Simulation summary

Task: estimate the r2SCAN meta-GGA result for W₅₆Mo₅N₃₉ glass (at.%) (remark: a learned potential made the glass).
Answer: density 14.7 g/cm³

Task: estimate the r2SCAN+rVV10 result for amorphous Al0.8Hf0.2OxNy (N/(N+O) = 0.08) (remark: a learned potential made the glass).
Answer: density 4.813 g/cm³, Young's modulus 158.962 GPa, mean coordination of the cations 4.812, mean bond length 1.889 Å and formation energy -3.146 eV/atom

Task: estimate the r2SCAN meta-GGA result for non-crystalline Fe₇₆Co₁₀B₁₄ (at.%) (remark: a learned potential made the glass; some cells are partly ordered).
Answer: density 7.56 g/cm³

Q: What does r2SCAN+rVV10 give for amorphous In39Ga32Sn29 oxide (remark: a learned potential made the glass)?
A: The density is 6.432 g/cm³, the Young's modulus is 123.859 GPa, the mean coordination of the cations is 5.522, the mean bond length is 2.065 Å and the formation energy is -1.847 eV/atom.

Task: estimate the r2SCAN+rVV10 result for Si₂₅As₇Sb₁₀Se₅₈ glass (at.%) (remark: a learned potential made the glass).
Answer: density 3.804 g/cm³, Young's modulus 14.593 GPa, mean coordination 2.673, mean bond length 2.379 Å and formation energy -0.293 eV/atom

Q: What does r2SCAN+rVV10 give for Sb₄₀Te₂₄S₃₆ glass (at.%) (remark: a learned potential made the glass)?
A: The density is 4.88 g/cm³.

Q: What does r2SCAN+rVV10 give for Ge₆Te₄₄S₅₀ glass (at.%) (remark: a learned potential made the glass)?
A: The density is 4.16 g/cm³.

Q: What does r2SCAN+rVV10 give for amorphous Ge5Te66Se29 (remark: a learned potential made the glass)?
A: The density is 5.296 g/cm³, the Young's modulus is 17.843 GPa, the mean coordination is 2.267, the mean bond length is 2.674 Å and the formation energy is 0.071 eV/atom.